{"compound": "a single Rh adatom on monolayer 1T-PtSe2", "method": "transition-state theory on HSE06//r²SCAN+rVV10 with r²SCAN+rVV10's prefactor", "remark": "the same calculation in r2SCAN+rVV10 missed its lab check on barriers", "single-path hopping rate in the most favorable direction at 25 °C [s⁻¹]": 900000, "single-path hopping rate in the most favorable direction at 100 °C [s⁻¹]": 2e+07, "single-path hopping rate in the most favorable direction at 250 °C [s⁻¹]": 6.8e+08, "single-path hopping rate in the most favorable direction at 400 °C [s⁻¹]": 4.8e+09}
{"compound": "single Ta adatom on monolayer h-BN under 1.5% of biaxial tension", "method": "transition-state theory on HSE06//r²SCAN+rVV10 with r²SCAN+rVV10's prefactor", "remark": "the same calculation in r2SCAN+rVV10 missed its lab check on barriers; functionals disagree on its spin", "single-path hopping rate in the most favorable direction at 25 °C [s⁻¹]": 1.3e+08, "single-path hopping rate in the most favorable direction at 100 °C [s⁻¹]": 6.7e+08, "single-path hopping rate in the most favorable direction at 250 °C [s⁻¹]": 4.3e+09, "single-path hopping rate in the most favorable direction at 400 °C [s⁻¹]": 1.2e+10}
{"compound": "single Zn adatom on a WS₂ monolayer", "method": "transition-state theory on r²SCAN+rVV10", "remark": "this method missed its lab check on barriers; only a scale, as the barrier is under 3 kT", "single-path hopping rate in the most favorable direction at 25 °C [s⁻¹]": 3.4e+11, "single-path hopping rate in the most favorable direction at 100 °C [s⁻¹]": 3.9e+11, "single-path hopping rate in the most favorable direction at 250 °C [s⁻¹]": 4.4e+11, "single-path hopping rate in the most favorable direction at 400 °C [s⁻¹]": 4.8e+11}
{"compound": "Ru/Rh(2 ML)/Cu(111) (single adatom, pseudomorphic film)", "method": "transition-state theory on RPBE", "remark": "not checked against measurements; the adatom is metastable, as it's lower once it enters or rearranges the surface; the adatom is partly embedded, or the surface buckles under it; probably depends on the cell's size; functionals disagree on its spin; the added element's arrangement is assumed; the prefactor is assumed, and may be tenfold off; only a scale, as the barrier is under 3 kT", "single-path hopping rate in the most favorable direction at 250 °C [s⁻¹]": 9.1e+11, "single-path hopping rate in the most favorable direction at 400 °C [s⁻¹]": 2e+12}
{"compound": "lone Ag atom adsorbed on W(110) with both in-plane lattice constants expanded by 1.5%", "method": "transition-state theory on PBEsol", "remark": "not checked against measurements; the prefactor is assumed, and may be tenfold off", "single-path hopping rate in the most favorable direction at 25 °C [s⁻¹]": 9e+08, "single-path hopping rate in the most favorable direction at 100 °C [s⁻¹]": 6.7e+09, "single-path hopping rate in the most favorable direction at 250 °C [s⁻¹]": 7.1e+10, "single-path hopping rate in the most favorable direction at 400 °C [s⁻¹]": 2.8e+11}
{"compound": "a single Ni adatom on Ir(110)", "method": "transition-state theory on RPBE with PBEsol's prefactor", "remark": "the same calculation in r2SCAN+rVV10 missed its lab check on barriers", "single-path hopping rate in the most favorable direction at 25 °C [s⁻¹]": 15, "single-path hopping rate in the most favorable direction at 100 °C [s⁻¹]": 2600, "single-path hopping rate in the most favorable direction at 250 °C [s⁻¹]": 910000, "single-path hopping rate in the most favorable direction at 400 °C [s⁻¹]": 2.3e+07}
{"compound": "a single Bi adatom on Zn(0001)", "method": "transition-state theory on r²SCAN+rVV10", "remark": "this method missed its lab check on barriers; only a scale, as the barrier is under 3 kT", "single-path hopping rate in the most favorable direction at 250 °C [s⁻¹]": 1.4e+11, "single-path hopping rate in the most favorable direction at 400 °C [s⁻¹]": 2.4e+11}
{"compound": "W/Pt(2 ML)/Ru(0001) (single adatom, pseudomorphic film)", "method": "transition-state theory on RPBE", "remark": "not checked against measurements; the adatom is metastable, as it's lower once it enters or rearranges the surface; the added element's arrangement is assumed; the prefactor is assumed, and may be tenfold off", "single-path hopping rate in the most favorable direction at 25 °C [s⁻¹]": 2.9e+10, "single-path hopping rate in the most favorable direction at 100 °C [s⁻¹]": 1.1e+11, "single-path hopping rate in the most favorable direction at 250 °C [s⁻¹]": 5.1e+11}
{"compound": "one adsorbed Sb atom on an Ag(100) substrate", "method": "transition-state theory on RPBE with r²SCAN+rVV10's prefactor", "remark": "the same calculation in r2SCAN+rVV10 missed its lab check on barriers", "single-path hopping rate in the most favorable direction at 25 °C [s⁻¹]": 1.7, "single-path hopping rate in the most favorable direction at 100 °C [s⁻¹]": 470, "single-path hopping rate in the most favorable direction at 250 °C [s⁻¹]": 280000, "single-path hopping rate in the most favorable direction at 400 °C [s⁻¹]": 9.8e+06}
{"compound": "one Pd atom adsorbed on the bare (0001) surface of α-Al₂O₃", "method": "transition-state theory on rev-vdW-DF2 with r²SCAN+rVV10's prefactor", "remark": "the same calculation in r2SCAN+rVV10 missed its lab check on barriers", "single-path hopping rate in the most favorable direction at 25 °C [s⁻¹]": 1.7e+08, "single-path hopping rate in the most favorable direction at 100 °C [s⁻¹]": 1.2e+09, "single-path hopping rate in the most favorable direction at 250 °C [s⁻¹]": 1.1e+10, "single-path hopping rate in the most favorable direction at 400 °C [s⁻¹]": 3.7e+10}
{"compound": "vanadium adatom on platinum (111)", "method": "transition-state theory on PBEsol with r²SCAN+rVV10's prefactor", "remark": "the same calculation in r2SCAN+rVV10 missed its lab check on barriers; functionals disagree on its spin", "single-path hopping rate in the most favorable direction at 25 °C [s⁻¹]": 530000, "single-path hopping rate in the most favorable direction at 100 °C [s⁻¹]": 1.2e+07, "single-path hopping rate in the most favorable direction at 250 °C [s⁻¹]": 4.3e+08, "single-path hopping rate in the most favorable direction at 400 °C [s⁻¹]": 3.2e+09}
{"compound": "one adsorbed Cl atom on an Os(0001) substrate", "method": "transition-state theory on RPBE with r²SCAN+rVV10's prefactor", "remark": "the same calculation in r2SCAN+rVV10 missed its lab check on barriers", "single-path hopping rate in the most favorable direction at 25 °C [s⁻¹]": 9.7e+09, "single-path hopping rate in the most favorable direction at 100 °C [s⁻¹]": 3.2e+10, "single-path hopping rate in the most favorable direction at 250 °C [s⁻¹]": 1.2e+11}
{"compound": "Mn/MgO(100) (single adatom, bare surface)", "method": "transition-state theory on r²SCAN+rVV10", "remark": "this method missed its lab check on barriers", "single-path hopping rate in the most favorable direction at 25 °C [s⁻¹]": 2900, "single-path hopping rate in the most favorable direction at 100 °C [s⁻¹]": 180000, "single-path hopping rate in the most favorable direction at 250 °C [s⁻¹]": 2e+07, "single-path hopping rate in the most favorable direction at 400 °C [s⁻¹]": 2.7e+08}
{"compound": "a single Cl adatom on Rh(100)", "method": "transition-state theory on PBEsol with r²SCAN+rVV10's prefactor", "remark": "the same calculation in r2SCAN+rVV10 missed its lab check on barriers", "single-path hopping rate in the most favorable direction at 25 °C [s⁻¹]": 5.1e+07, "single-path hopping rate in the most favorable direction at 100 °C [s⁻¹]": 4.3e+08, "single-path hopping rate in the most favorable direction at 250 °C [s⁻¹]": 4.8e+09, "single-path hopping rate in the most favorable direction at 400 °C [s⁻¹]": 1.8e+10}